Simulation summary

When a neutral Pt vacancy (next to 11 Pt and 1 Te) in Pt8Te (I4/mmm) (27-atom cell, Pt-rich) is calculated with hybrid DFT (HSE06) (remark: doubtful: it includes the strain energy of another functional's geometry), the formation energy E_f is 0.73 eV. When Ba₂Sr₃Ca intermetallic (#38) is calculated with DFT (r2SCAN), the VRH shear modulus G is 4.01 GPa, the isotropic Young's modulus in the Voigt–Reuss–Hill (VRH) scheme is 10.66 GPa, the max. Γ phonon freq. (computed cell) is 103.5 cm^-1, the enthalpy of mixing ΔH_mix from the P6̄2m end members Ba₅Ca and Sr₅Ca is 10.39 meV atom⁻¹, the VRH Poisson's ratio is 0.330 and the polycrystalline longitudinal sound velocity is 2.377 km/s. We ran DFT (r2SCAN) on the (110) surface of VWPd4 (P4/mmm) (3.9 Å film) (remark: doubtful) and found that its average DOS within approximately ±0.2 eV of the Fermi level is 0.915 states/eV per atom. When Y₆Cu₆Te₂Se (#189) is calculated with PET-OMAD-S (machine-learned potential), the bulk elastic modulus is 72 GPa. When the (11-20) surface of CrIr2Pd (R-3m) (13.4 Å film) is calculated with rMS-RPBEl, the computed E_gap is 0.00 eV. When Sb substituting for Po (site 1 of 3) in Tl2Po (P3) (11.1% Sb) is calculated with rVV10 (remark: doubtful: the moment doesn't fit the electron count, so bands are partly filled on this k-mesh), the M_tot per cell is 0.617 Bohr magnetons and the maximum local spin moment is 0.140 Bohr magnetons. When a Bi-for-Zn substitution (site 1 of 2) in ordered Cd₀.₂₅Hg₀.₃₇₅Zn₀.₃₇₅S (#81) (1 of 6 replaced) is calculated with DFT (r2SCAN), the length of lattice vector a is 5.787 Å, the length of lattice vector c is 11.58 Å, the average distance from the dopant site to its 4 nearest neighbors is 2.703 Å and the per-atom volume change ΔV/V0 is 4.400 %. We ran DFT-PBEsol on a neutral P antisite on the Ir site (4-fold site) in LaIr₂GeP (#129) (30-atom host supercell) and found that its average DOS within approximately ±0.4 eV of the Fermi level is 0.464 states/eV per atom. When a Pt-for-Pd substitution (next to 2 Cu, 3 In and 7 Pd) in Pd₄CuIn intermetallic (#12) (1 of 24 replaced) is calculated with BEEF-vdW, the average DOS within approximately ±0.4 eV of the Fermi level is 0.529 states/eV per atom. We ran optB88-vdW on a (010) slab of TiV₄Cr intermetallic (#12) (thickness t = 10.4 Å) (remark: doubtful: it includes the strain energy of another functional's geometry) and found that its specific surface energy is 2.55 J/m². We ran DFT-PBEsol on ScHfRuCo (P4mm) and found that its mean atomic volume is 15.6 Å³ per atom. When a neutral As antisite on the P site in CdSiAsP (#24) (32-atom cell, μi = μi(pure element)) is calculated with r²SCAN+D3(BJ)+SOC (remark: doubtful: it includes the strain energy of another functional's geometry), the formation energy E_f is 0.15 eV. When a neutral H interstitial defect in PtAgBi₂O₆ (platinum silver bismuth oxide) (#146) (30-atom host supercell) is calculated with DFT-PBEsol (remark: doubtful: the average over energy may be far from the value at the Fermi level itself, and can even change the other way), the average DOS within approximately ±0.4 eV of the Fermi level is 0.309 states/eV per atom. We ran DFT-PBEsol on a (11-20) film of BaMoF6 (about 11 Å thick (on the ordered crystal's own axes), with H for the outermost F) and found that its maximum local spin moment is 1.306 Bohr magnetons. When a (010) slab of SrTa₂O₆ (strontium tantalum oxide) (#12) (thickness t = 3.9 Å) is calculated with MACE-MPA-0+D3(BJ) (machine-learned potential), the specific surface energy is 0.88 J/m². When a neutral B vacancy in Nb4InGaB2 (P-6m2) (32-atom cell, from the pure elements) is calculated with DFT (r2SCAN), the formation energy E_f is 3.29 eV. We ran MACE-MPA-0 (machine-learned potential) on Ti₆Co₅Cu intermetallic (#71) and found that its E_form is -0.33 eV atom⁻¹. We ran DFT-PBEsol on a (0001) slab of Mg₆Ir₂Rh intermetallic (roughly 8 angstroms thick, using the ordered phase's crystallographic axes, outermost magnesium atoms replaced by mercury) and found that its average DOS within approximately ±0.2 eV of the Fermi level is 0.456 states/eV per atom. We ran DFT (r2SCAN) on a (110) slab of ordered Zr₀.₂Ti₀.₈Fe (#123) (thickness t = 4.2 Å) (remark: doubtful) and found that its electron work function is 3.94 eV. When the (11-20) surface of BaAuZnIn (R3m) (11.4 Å film) is calculated with DFT (LDA), the computed E_gap is 0.00 eV. When Ni₂Ge (nickel germanide) (#194) is calculated with optB86b-vdW+SOC, the average DOS within approximately ±0.4 eV of the Fermi level is 0.572 states/eV per atom. We ran hybrid DFT (HSE06) on Sc3Cu3Se4S2 (Cm) and found that its bulk elastic modulus is 74 GPa. We ran hybrid DFT (HSE06) on the (111) surface of Cu3Sn (Pm-3m) (6.6 Å film) (remark: doubtful: it includes the strain energy of another functional's geometry) and found that its specific surface energy is 0.74 J/m². We ran HSE12 on ZnTe (zinc telluride) (#21) and found that its computed E_gap is 1.60 eV. As measured, ZnTe (F-43m) has a band gap of 2.3 eV (300 K).